When the reaction HfCp(NMe2)3 → C11H22HfN3* + H* (by C-H scission; HfCp(NMe2)3 = (cyclopentadienyl)tris(dimethylamido)hafnium) at a full inhibitor layer of trimethoxy(phenyl)silane (bound by SiPh(OMe)3 → SiC9H13O3* + ½ H2; 1.3 per nm²), less one molecule per cell, on bare (110) face of tungsten (10 Pa gas pressure, 1.48 nm² cell) is calculated with transition-state theory on rev-vdW-DF2//r2SCAN+rVV10 (remark: not checked against measurements; a spectator ligand has slipped on or left its metal; an unconfirmed saddle; with estimated vibrations), the log10 of the back-reaction rate constant in s⁻¹ at 250 °C is 2.4.